DFT results

## SnSTe, 2D sheet, parallel-stacked bilayer, Te on top of Sn
r²SCAN+D3(BJ) results
remark: doubtful
work function: 5.76 eV

## ZnAl2S4, 2D sheet, two monolayers stacked with a 180° twist, sulfur above aluminum
PBE+D3(BJ) results
remark: doubtful
work function: 3.16 eV

## GeBi2SeTe3, sheet, two layers, parallel, Se over Te
rVV10 results
remark: doubtful
work function: 4.24 eV

## TaS2, 2D sheet, 180°-twisted bilayer with S in the hollow position
DFT-PBEsol results
work function: 6.04 eV

## GeSb2Se4, sheet, two layers, turned 180°, Se over Ge
rSCAN results
remark: doubtful
work function: 5.84 eV

## TiSSe, 2D sheet
DFT (LDA) results
work function: 5.68 eV

## NbNI, sheet, two layers, turned 180°, I over N
PBE+D3(BJ) results
work function: 3.65 eV

## NbSSe, 2D sheet
DFT-r2SCAN results
remark: doubtful
work function: 5.96 eV

## MoSTe, 2D sheet, parallel-stacked bilayer, Te on top of S
r²SCAN+D3(BJ) results
remark: doubtful
work function: 6.01 eV

## IrO2, 2D sheet, bilayer, parallel stacking, O over O
r²SCAN+rVV10 results
work function: 6.73 eV

## VAsBr, 2D sheet, untwisted bilayer, As facing a hollow of the other layer
PBE+D3(BJ) results
remark: doubtful
work function: 4.09 eV

## VS2, 2D sheet, parallel-stacked bilayer, S on top of V
DFT (LDA) results
remark: doubtful
work function: 6.30 eV

## ZrTiBr2, 2D sheet, bilayer, parallel stacking, Br over Br
PBE+D3(BJ) results
remark: doubtful
work function: 4.11 eV

## ScGe2SbS5, 2D sheet, double layer, interlayer rotation 180°, S–S eclipsed across the interface
rVV10 results
remark: doubtful
work function: 6.67 eV

## PtClBr, sheet, two layers, parallel, Br over Cl
r²SCAN+rVV10 results
remark: doubtful
work function: 5.35 eV

## TiSe2, 2D sheet, parallel-stacked bilayer, Se on top of Ti
DFT (LDA) results
work function: 5.55 eV

## ZrSeTe, 2D sheet, parallel-stacked bilayer, Se on top of Te
DFT (LDA) results
work function: 5.19 eV

## PtTe2, 2D sheet, bilayer, parallel stacking, Te above subsurface Te
PBE+D3(BJ) results
work function: 4.26 eV

## C, 2D sheet
rev-vdW-DF2 results
remark: doubtful
work function: 4.40 eV

## CoTe2, 2D sheet, two monolayers stacked with a 180° twist, tellurium above cobalt
DFT-r2SCAN results
work function: 5.10 eV

## HgGeSe2, sheet, two layers, turned 180°, Se over a hollow
DFT-r2SCAN results
remark: doubtful
work function: 5.90 eV

## NbSe2, 2D sheet
DFT-r2SCAN results
work function: 5.65 eV

## NbS2, 2D sheet, untwisted bilayer, S facing a hollow of the other layer
PBE+D3(BJ) results
work function: 6.08 eV

## TaSSe, sheet, two layers, parallel, Se over a hollow
PBE+D3(BJ) results
remark: doubtful
work function: 5.71 eV

## PtTe, 2D sheet, two monolayers stacked with a 180° twist, tellurium above platinum
rev-vdW-DF2 results
work function: 4.84 eV

## TaSTe, 2D sheet, two monolayers stacked with a 180° twist, sulfur above tellurium
DFT-r2SCAN results
remark: doubtful
work function: 4.20 eV

## VSSe, 2D sheet, bilayer, parallel stacking, Se over Se
PBE+D3(BJ) results
remark: doubtful
work function: 5.49 eV

## Ge2P2Te, 2D sheet
PBE+D3(BJ) results
work function: 4.87 eV

## Al2PbGeI2, 2D sheet, bilayer, parallel stacking, I over I
PBE+D3(BJ) results
remark: doubtful
work function: 3.84 eV

## VTe2, 2D sheet, bilayer, parallel stacking, Te over Te
DFT (LDA) results
work function: 5.23 eV

## HfSTe, 2D sheet, untwisted bilayer, S facing a hollow of the other layer
PBE+D3(BJ) results
remark: doubtful
work function: 5.21 eV

## Ti2Te2P, 2D sheet, double layer, interlayer rotation 180°, Te–Te eclipsed across the interface
r²SCAN+D3(BJ) results
work function: 5.01 eV